Calculated properties

Crystal  Space group  System  Functional  Lattice contribution to the c-axis thermal conductivity at room temperature from Boltzmann transport theory at the r2SCAN level [W m⁻¹ K⁻¹]
chalcopyrite MgSnSb2  -  temperature: 300  r²SCAN  9.99
KNaLaAg(BO3)2  P2_1/c, No. 14  temperature: 300  r²SCAN  0.86